Simulation summary

formula; space group; system; theory; remark; result
monoclinic HfO2; P21/c; Nb at the Hf position, charge -1, spin 1, about C1 symmetry, nucleus: Hf with 7 O at 2.05 to 2.26 Å, 3.39 Å from the atom with the most spin; DD-PBE0 on HSE06 geometries; -; Voronoi atomic spin population ρ 0.010 electrons
Si; -; B on a lattice site next to S on a lattice site, charge 0, spin 1/2, about C3v symmetry, nucleus: Si with 4 Si at 2.36 Å, 9.33 Å from the atom with the most spin, mean of 3 alike; DD-PBE0 on HSE06 geometries; probably depends on the cell's size; Voronoi atomic spin population ρ 0.004 electrons
4H-SiC; -; Cr at the Si position, 4H polytype, charge +1, spin 1/2, on the hexagonal site of Si, about C1 symmetry, nucleus: Si with 4 C at 1.87 to 1.91 Å, 3.1 Å from the atom with the most spin, the lower in isotropic coupling's size of 2 such; r2SCAN on HSE06 geometries; -; Voronoi atomic spin population ρ 0.005 electrons
tetragonal rutile SnO2; -; Fe at the Sn position, charge 0, spin 2, about D2h symmetry, nucleus: Fe with 6 O at 1.91 to 2.06 Å, part of the defect and with the most spin; HSE06; -; "Voronoi atomic spin population ρ 3.759 electrons; integrated s spin density inside the atomic PAW sphere 0.019 electrons; atomic p spin population ρp (PAW sphere) 0.026 electrons; Nd↑ − Nd↓ in the atom's PAW sphere 3.688 electrons"
β-Si3N4; -; P at the Si position next to a vacancy on the N sublattice, charge +1, spin 1/2, on the N site with 3 Si at a mean 1.74 Å, about C1 symmetry, nucleus: Si with 3 N at 1.73 to 1.75 Å, 2.96 Å from the atom with the most spin; DD-PBE0 on HSE06 geometries; this charge is never the stable one; Voronoi atomic spin population ρ 0.194 electrons
InP; -; vacancy on the In sublattice, charge 0, spin 1/2, about Cs symmetry, nucleus: In with 4 P at 2.56 to 2.57 Å, 4.36 Å from the atom with the most spin, mean of 2 alike; PBEsol on HSE06 geometries; "a lower, rearranged state exists; the state is in doubt"; Voronoi atomic spin population ρ 0.021 electrons
low quartz (SiO2); -; Fe at the Si position, charge -2, spin 2, about C2 symmetry, nucleus: Fe with 4 O at 1.95 Å, part of the defect and with the most spin; HSE06; -; "Voronoi atomic spin population ρ 3.699 electrons; integrated s spin density inside the atomic PAW sphere 0.016 electrons; atomic p spin population ρp (PAW sphere) 0.046 electrons; Nd↑ − Nd↓ in the atom's PAW sphere 3.569 electrons"
zinc-blende GaP; F-43m; vacancy of P, charge 0, spin 1/2, about Cs symmetry, nucleus: P with 4 Ga at 2.35 to 2.37 Å, 2.35 Å from the atom with the most spin, mean of 2 alike; r2SCAN on HSE06 geometries; this charge is never the stable one; Voronoi atomic spin population ρ 0.040 electrons
ordered Hf0.5Zr0.5O2; Pc; N at the O position next to a vacancy on the O sublattice, polar orthorhombic phase, Hf and Zr in alternate (001) planes, charge 0, spin 1/2, on the O site with 1 Hf and 2 Zr at a mean 2.11 Å and the O site with 2 Hf and 2 Zr at a mean 2.19 Å, about C1 symmetry, nucleus: Hf with 6 O at 2.06 to 2.27 Å and 1 N at 2.15 Å, 6.1 Å from the atom with the most spin; DD-PBE0 on HSE06 geometries; -; Voronoi atomic spin population ρ 0.010 electrons
zinc-blende SiGe; F-43m; vacancy of Ge next to interstitial F, an ordered alloy, charge -2, spin 1/2, about Cs symmetry, nucleus: Si with 4 Ge at 2.40 Å, 6.13 Å from the atom with the most spin, mean of 2 alike; r2SCAN on HSE06 geometries; -; Voronoi atomic spin population ρ 0.011 electrons
hexagonal La2O3; P-3m1; vacancy of O next to a vacancy of O, charge +1, spin 1/2, on the O site with 6 La at a mean 2.73 Å and the O site with 4 La at a mean 2.39 Å, about Cs symmetry, nucleus: La with 6 O at 2.32 to 2.76 Å, 6.82 Å from the atom with the most spin, mean of 2 alike; HSE06; -; "Voronoi atomic spin population ρ 0.087 electrons; integrated s spin density inside the atomic PAW sphere 0.002 electrons; atomic p spin population ρp (PAW sphere) 0.007 electrons; Nd↑ − Nd↓ in the atom's PAW sphere 0.015 electrons; f-electron spin density integrated over the atomic PAW sphere 0.003 electrons"
HfSiO4; I41/amd; vacancy of O next to a vacancy of O, charge +1, spin 1/2, about C2v symmetry, nucleus: Hf with 6 O at 2.09 to 2.21 Å, 2.93 Å from the atom with the most spin; DD-PBE0 on HSE06 geometries; -; Voronoi atomic spin population ρ 0.095 electrons